Computed values

At the r2SCAN+U+rVV10 level, Cl6Fe2Li in C2, #5 shows a magnetic moment of 0.00 μB per atom. At the r2SCAN level, Pt9ZnZr2 in P4/mmm, #123 shows a plasma frequency of 3.47 eV, a rms Fermi velocity of 3.70 ×10⁵ m/s, a resistivity times mean free path of 17.6 ×10⁻¹⁶ Ω m², a lowest plasma frequency of 3.26 eV, a highest plasma frequency of 3.56 eV and a resistivity times mean free path along best axis of 16.3 ×10⁻¹⁶ Ω m². At the r2SCAN level, BiCrPd5 in P4/mmm, #123 shows a states at the Fermi level per eV per atom of its element (Cr 3d) of 1.88, a states at the Fermi level per eV per atom of its element (Pd 4d) of 0.47, a states at the Fermi level per eV per atom of its element (Bi 6s) of 0.088 and a states at the Fermi level per eV per atom of its element (Bi 6p) of 0.33. At the r2SCAN level, Zr2CoZn in P4/mmm shows a largest spin moment within a sphere of 1.62 μB. According to r2SCAN, Ruddlesden–Popper Al2Nd2O7Sr has a volume of 11.7 Å³ per atom. According to r2SCAN+U, HgV2(P2O7)2 in P-1 has an electrons per atom (filled shells, Hg 5d) of 9.8, a band centre from the valence band top (filled shells, Hg 5d) of -6.99 eV, an electrons per atom (filled shells, V 3d) of 3.0, a band centre from the valence band top (filled shells, V 3d) of -2.47 eV, an electrons per atom (filled shells, P 3p) of 1.1 and a band centre from the valence band top (filled shells, P 3p) of -7.17 eV. At the r2SCAN level, Nb5Rh6Cu in Immm shows a nearest neighbours (Rh–Cu) of 2.65 Å, a nearest neighbours (Nb–Rh) of 2.66 Å and a nearest neighbours (Nb–Nb) of 2.72 Å. At the HSE06 level, Sb4Sn3 in R-3m, #166 shows a calculated band gap of 0.00 eV. At the r2SCAN level, RuTa2V3 in R-3m, #166 shows a shear modulus of 94.7 GPa, a Young's modulus of 251 GPa, a Poisson ratio of 0.32, a density of 11.4 g/cm³, a hydrostatic bulk modulus of 235 GPa and a universal anisotropy index of 0.06. According to r2SCAN, B2Bi4O9 in P2_1/c, #14 has an electron effective mass of 0.99 electron masses. At the r2SCAN level, Ge13PPtSi17 in P1, #1 shows a plasma frequency of 1.55 eV, a rms Fermi velocity of 3.61 ×10⁵ m/s, a resistivity times mean free path of 80.3 ×10⁻¹⁶ Ω m², a lowest plasma frequency of 0.72 eV, a highest plasma frequency of 2.38 eV and a resistivity times mean free path along best axis of 36.0 ×10⁻¹⁶ Ω m². At the r2SCAN level, ordered Ni3Sn0.2Ge0.8 in P4/mmm, #123 shows a mean Bader charge (Ni) of -0.10 e, a mean Bader charge (Sn) of 0.60 e and a mean Bader charge (Ge) of 0.22 e. According to r2SCAN+rVV10, CrCuNaTe3 in P2_1/m, #11 has a magnetisation of 0.21 T and a spin polarisation at Fermi level of 36 %. According to r2SCAN+rVV10, Ca3LaTe4 in Cmmm, #65 has a reflectance (450 nm) of 23 %, a reflectance (550 nm) of 18 %, a reflectance (633 nm) of 14 % and a reflectance (650 nm) of 13 %. According to r2SCAN, GeMnRhRu in F-43m, #216 has a log moment slope with log volume of 0.41 and a hydrostatic bulk modulus of 220 GPa. At the r2SCAN+U level, SrCoO3 (strontium cobaltite) in R-3m, #166 shows a formation energy of -1.86 eV per atom.